Computed values

At the vdW-DF2 level, OH adsorbed on a bare TaC(100) slab (non-dissociative adsorption, θ = 0.78 nm⁻²) shows a minimum O-Ta distance between adsorbate O and surface Ta of 1.96 Å.